We ran HSE06 + SOC on mobile holes (h⁺) in MgSn$_{2}$F$_{6}$ [P2$_{1}$/c, monoclinic] and found that its thermoelectric power (TEP) at 300 K with doping of 1e+18 per cubic centimetre is 732 μV/K, its thermoelectric power (TEP) at 300 K with doping of 1e+19 per cubic centimetre is 534 μV/K, its thermoelectric power (TEP) at 300 K with doping of 1e+20 per cubic centimetre is 338 μV/K and its thermoelectric power (TEP) at 300 K with doping of 1e+21 per cubic centimetre is 158 μV/K.
When mobile holes (h⁺) in KLiSi$_{2}$O$_{5}$ [P2$_{1}$, monoclinic] is calculated with HSE06 + SOC (remark: The holes are so heavy that they may hop rather than move in bands, which the calculation assumes), the thermoelectric power (TEP) at 300 K with doping of 1e+18 per cubic centimetre is 811 μV/K, the thermoelectric power (TEP) at 300 K with doping of 1e+19 per cubic centimetre is 613 μV/K, the thermoelectric power (TEP) at 300 K with doping of 1e+20 per cubic centimetre is 414 μV/K and the thermoelectric power (TEP) at 300 K with doping of 1e+21 per cubic centimetre is 214 μV/K.
We ran r2SCAN on NaMg(SO$_{4}$)F·2H$_{2}$O [P2$_{1}$/m, monoclinic] and found that its conduction-band Fröhlich electron–phonon coupling constant is 3.24, its E$_{b}$ (electron polaron) is 208 meV, its electron polaron effective mass is 1.0 mₑ, its Frohlich coupling strength for holes is 12.2 and its mean longitudinal optical phonon energy is 62 meV.
We ran r2SCAN+rVV10 on Cs$_{6}$K$_{3}$AlSb$_{4}$ [P6$_{3}$/mmc, hexagonal] and found that its average Cs vibrational frequency ω$_{av}$ is 50 cm-1, its average K vibrational frequency ω$_{av}$ is 104 cm-1, its average Al vibrational frequency ω$_{av}$ is 242 cm-1 and its average Sb vibrational frequency ω$_{av}$ is 77 cm-1.
When BaPt(BO$_{3}$)$_{2}$ [R$\bar{3}$, rhombohedral] is calculated with r2SCAN, the phonon free energy F$_{ph}$(50 K) is 96 meV per atom, the phonon free energy F$_{ph}$(100 K) is 94 meV per atom, the phonon free energy F$_{ph}$(200 K) is 86 meV per atom, the phonon free energy F$_{ph}$(298 K) is 71 meV per atom, the phonon free energy F$_{ph}$(600 K) is -4 meV per atom and the phonon free energy F$_{ph}$(1000 K) is -154 meV per atom.
We ran r2SCAN+rVV10 on Rb$_{2}$MnSe$_{2}$ [Ibam, orthorhombic] (evaluated at temperature T = 300 K) and found that its κ$_{L}$ along a in a single 100 nm grain is 0.74 W/m·K, its single-grain lattice thermal conductivity κ$_{l}$ (b axis, 100 nm grain) is 0.61 W/m·K and its κ$_{L}$ ∥ c (within one 100 nm grain) is 1.4 W/m·K.
We ran r2SCAN on half-Heusler ZrPdPb and found that its mass-specific isochoric heat capacity at 298 K is 0.178 J/(g K).
When FeTaMoO$_{6}$ [P4$_{2}$nm, tetragonal] is calculated with r2SCAN+U and HSE06 (remark: signs depend on the cell's orientation), the e$_{15}$ component of the piezoelectric stress tensor is 0.91 C m⁻², the e$_{31}$ component of the piezoelectric stress tensor is -0.51 C m⁻² and the e$_{33}$ component of the piezoelectric stress tensor is 0.58 C m⁻².